P-3m1 Sc2C(10-10) on P2/c YTaO4(001) by r²SCAN+rVV10 with HSE06 band edges (remark: this method failed a lab check: a barrier's change between two metals on one substrate) → electron barrier 0.59 eV, hole barrier 5.04 eV
Im-3m Cr(100) on P6_3mc CdBr2(0001) [4H polytype] by r²SCAN+rVV10 (remark: this method failed a lab check: work of separation) → work of separation 0.59 J/m²
Pnma TiSi(001) on F-43m InSb(110) by r²SCAN+rVV10 → shortest distance across 2.69 Å, interface dipole -0.22 eV
amorphous Hf0.9Ca0.1O1.9 on Si by r²SCAN with hybrid band edges (remark: a learned potential made the glass; this method failed its lab check) → electron barrier 1.616 eV, hole barrier 3.502 eV
junction between Ga0.4375In0.5625As and AlSb0.5As0.5, strained to InP (001) by HSE06 with spin–orbit coupling → electron barrier from the first layer into the second 0.910 eV, hole barrier from the first layer into the second 0.055 eV, calculated first layer's gap 0.601 eV, calculated second layer's gap 1.566 eV
Pnnm OsSb2(101) with an I4/mmm Mn2Au(001) overlayer by r²SCAN+rVV10 with HSE06 band edges (remark: this method failed a lab check: a barrier's change between two metals on one substrate) → electron barrier 0.78 eV, hole barrier 0.10 eV
I-42d ZnGeP2(101)/I-42d ZnGeAs2(101) stack, lattice match 2 by r²SCAN+rVV10 with dielectric-dependent hybrid r²SCAN band edges (remark: not checked against measurements) → valence offset (film less substrate) -0.51 eV, conduction offset (film less substrate) 0.39 eV
Imma Zn2SnO4(100) [spinel (110)] on Pnma YF3(010) by r²SCAN+rVV10 → work of separation 1.19 J/m², shortest distance across 1.98 Å, interface dipole 0.61 eV
Pmmm KAuO2(010) on Cmcm BaPdS2(110) by r²SCAN+rVV10 with HSE06 band edges → valence offset (film less substrate) -1.11 eV, conduction offset (film less substrate) 0.59 eV
I41/amd WB(001) on P63/mmc MoS2(0001) by r²SCAN+rVV10 → shortest distance across 2.49 Å, interface dipole -0.04 eV
I-43d Th3P4(110) with a Cmcm NbB(111) overlayer by r²SCAN+rVV10 with HSE06 band edges (remark: this method failed a lab check: a barrier's change between two metals on one substrate) → electron barrier -0.22 eV, hole barrier 0.77 eV
a-SiO2/largely crystalline HfO2 stack with a dipole layer of 50% Mo/50% Pr oxide by r²SCAN with HSE06's opening (remark: a learned potential made the glass; 4f levels left out) → calculated slab gap 3.405 eV
P-4m2 AlInAs2(001) [zincblende (100)] on I-42d MgSiAs2(001), fit 2 by r²SCAN+rVV10 with HSE06 band edges (remark: not checked against measurements) → valence offset (film less substrate) 0.14 eV, conduction offset (film less substrate) -0.22 eV
junction between GaP0.4375As0.5625 and Al0.5625In0.4375P, strained to AlAs0.5P0.5 (110) by HSE06 with spin–orbit coupling → electron barrier from the first layer into the second -0.406 eV, hole barrier from the first layer into the second 0.518 eV, calculated first layer's gap 1.894 eV, calculated second layer's gap 2.005 eV
HfIr3 on top of 4H-SiC(0001) by r²SCAN → interface energy 1.29 J/m²
Nb3Ga on top of O-terminated diamond(001) by r²SCAN → interface energy -4.04 J/m²